Computed values

compound, space group, case, functional, remark, result
an intermediate of the gas-phase reaction Al(CH3CH(CH3)O)(CH3)2 + Si(OH)3(Si(OH)3) → Al(Si(OH)3)(CH3)2 + Si(OH)3(OCH(CH3)2), -, "singlet, whose only reacting bonds are the old Al-O and the new Si-O; second reactant: a molecular model of an oxygen vacancy, which is an Si-Si bond; surface modeled: silica", ωB97X-D3(BJ), -, entropy relative to the separated reactants at 298 K and 1 bar -232.1 J/(mol K); aluminum–oxygen interatomic distance for the additional bond joining the reactants 1.82 Å; MBO of the extra Al–O bond between the two reactants 0.77; net Hirshfeld charge on the first reactant moiety 0.12 e
Rh(CH2CHCH2)(CO)2* on Rh(111), -, -, detailed balance with unit sticking on r²SCAN+rVV10//rev-vdW-DF2, the same calculation in rev-vdW-DF2 missed its lab check on binding energies; the slab's lower magnetic state isn't used, "desorption rate constant at 200 °C, log10(k/s⁻¹) -21.2; desorption rate constant at 300 °C, log10(k/s⁻¹) -14.3; desorption rate constant at 400 °C, log10(k/s⁻¹) -9.5"
gaseous SiMeBr2, -, name: dibromo(methyl)silicon, ωB97M-V//ωB97X-D3(BJ), -, contribution of silicon 3p atomic orbitals to the molecular orbital holding the excess electron in the relaxed anion 38 %; contribution of silicon 3s atomic orbitals to the molecular orbital holding the excess electron in the relaxed anion 25 %; contribution of bromine 4p atomic orbitals to the molecular orbital holding the excess electron in the relaxed anion 23 %; contribution of carbon 2p atomic orbitals to the molecular orbital holding the excess electron in the relaxed anion 6 %; RMS radius of the excess-electron orbital in the relaxed anion 2.0 Å
Al interstitial in carbon-doped oxide (SiCOH) with CH3:Si = 2:3, -, "charge state q = +1, lowest-energy site per supercell, averaged over supercells", r²SCAN, this method missed its lab check; the glass is a bond-switching model, minimum interatomic distance to Al 1.56 Å
vtms adsorbed on Al-terminated θ-CuAl2(001), -, "vtms: vinyltrimethylsilane, SiC5H12", r²SCAN+rVV10//rev-vdW-DF2, the same calculation in rev-vdW-DF2 missed its lab check on binding energies, free energy of adsorption with harmonic vibrational contributions at 200 °C and 10 Pa -0.33 eV; free energy of adsorption with harmonic vibrational contributions at 300 °C and 10 Pa -0.04 eV; free energy of adsorption with harmonic vibrational contributions at 400 °C and 10 Pa 0.24 eV
gas-phase ion-pair formation e⁻ + MoOCl(NEt2) → MoOCl⁻ + NEt2⁺ (rearranged) + e⁻, -, -, PBE0-D3(BJ)//ωB97X-D3(BJ), not checked against measurements; a ground state's spin is unsure, reaction threshold energy from thermochemistry at 0 K 7.18 eV
gaseous SiFCl, -, name: chlorofluorosilylene, PBE0-D3(BJ)//ωB97X-D3(BJ), -, first vertical ionization energy 10.39 eV; adiabatic IP 9.96 eV
Al_3/m-HfO2(-111) (clean surface), -, without surface reaction, PBEsol, the same calculation in r2SCAN+rVV10 missed its lab check, energy of the heaped or upright form less the flat-lying form 0.28 eV
O at an interstitial site in amorphous In-Ga oxide (In:Ga = 1:1 at. ratio), -, "site whose q = 0 optimized structure is a peroxide, cation distances 1.92 Å (Ga) and 2.27 Å (In) for one O, 1.91 and 2.05 Å (both Ga) for the other", HSE06 (relaxed in HSE06), "a learned potential made the glass; not checked against measurements, and a related check on crystals missed; one site in one model", effective electron–electron correlation energy U -0.93 eV
gas-phase dissociative electron attachment e⁻ + MoMeCl3 → MoCl3 + CH3⁻, -, -, B2GP-PLYP-D3(BJ)//ωB97X-D3(BJ), not checked against measurements, reaction threshold energy from thermochemistry at 0 K 2.37 eV
"MoSi2 (C11b), (114)[1-10] symmetric tilt GB, S on Mo site", -, "substitutional at a Mo site 2.6 Å from the GB plane, one solute per 0.81 nm²", r²SCAN, not checked against measurements, "segregation energy E_seg (zero: solute substituting in bulk MoSi2, negative: bound) -1.15 eV"
the aqueous cleavage of the B-O bond of B(OH)2-OB(OH)2 (a cluster model of B2O3) by H3PO4, -, "3 further explicit waters, etchant at 1 mol/L, associative path", r²SCAN-D4/SMD//B3LYP-D4, "this method missed its lab check; in ωB97M-V/SMD it lies below a neighboring minimum, so is no barrier from that side", Gibbs free energy change from the isolated reactants to the second transition state (hydrogen transfer) at 25 °C 31.1 kJ/mol
gaseous Ni(acac)2, -, name: bis(acetylacetonato)nickel, ωB97M-V//ωB97X-D3(BJ), a ground state's spin is unsure; spin-contaminated, ground state multiplicity M 1
amorphous SiO2 with 4.1 OH/nm², -, "tetrakis(dimethylamido)hafnium adsorbed on a full inhibitor layer of butylphosphonic acid (bound by BuPO3H2 + OH* → PC4H10O3* + H2O; 3.4 per nm²), less one molecule per cell,, 1.45 nm² supercell", rev-vdW-DF2//r²SCAN+rVV10, not checked against measurements; one patch of a glass that a learned potential made; the slab has a lower form, "adsorption energy of the intact molecule, negative when bound -1.25 eV"
low-density amorphous InGaZnO4 (5.24 g/cm³), -, "O atom (bonded to 2 In and 2 Zn at 1.92 to 2.17 Å), non-defective cell, melt-quench realization 6", r²SCAN, such values missed their lab check; a learned potential made the glass, C_Q(¹⁷O) 3.32 MHz; quadrupole asymmetry parameter η 0.75
diamond cubic Si, Fd-3m, "Sb on Si's site next to a vacancy of Si, charge -2, spin 1/2, about D3d symmetry, nucleus: Si with 3 Si at 2.34 to 2.39 Å and 1 Sb at 2.82 Å, with the most spin, mean of 6 alike", r²SCAN on HSE06 geometries, probably depends on the cell's size; sensitive to the k-mesh, spin density integrated over the atom's Voronoi cell 0.068 electrons